crystal & space group & case & theory & remark & result \\
\hline
CsHS (cesium hydrogen sulfide) & P2$_1$/m & - & BEEF-vdW & - & softest optical mode frequency at q = 0 (negative if unstable) 26.96 cm⁻¹ \\
MoNb$_2$Ni & P4/mmm & - & PBEsol & - & orientationally averaged ρλ figure of merit 8.456 10⁻¹⁶ Ω m²; basal-plane ρλ 8.809 10⁻¹⁶ Ω m²; out-of-plane (c-axis) ρλ product 7.829 10⁻¹⁶ Ω m²; Poisson's ratio from the Hill-averaged bulk and shear moduli 0.366; polycrystalline longitudinal sound velocity 5.681 km/s; shear sound speed (polycrystalline) 2.609 km/s \\
AuCaCuGe$_2$ & I$\bar{4}$m2 & - & PBEsol & - & electrical resistivity at 300 K 17.1 micro-ohm cm \\
InAu2Sb & R-3m & +2.4% uniaxial strain along [1-100] & mBEEF & - & calculated E$_{gap}$ 0.00 eV \\
Nb$_5$Ni & Cmmm & pressure: 10 GPa & r2SCAN & - & softest optical mode frequency at q = 0 (negative if unstable) 106.6 cm⁻¹ \\
SO$_3$ (sulfuric anhydride) & P2$_1$/c & +0.75% biaxial strain parallel to (001) & SevenNet-l3i5+D3(BJ) (machine-learned potential) & without LO-TO splitting & highest Γ-point phonon frequency 1430 cm⁻¹ \\
MoNi$_2$Si$_2$ & P4/mbm & - & PBEsol & without LO-TO splitting & highest Γ-point phonon frequency 442 cm⁻¹ \\
In2Ga2SbAs3 & C2 & - & r2SCAN & doubtful: the gap is so narrow that the bands may be inverted & orientationally averaged effective hole mass (harmonic average) 0.046 m_e \\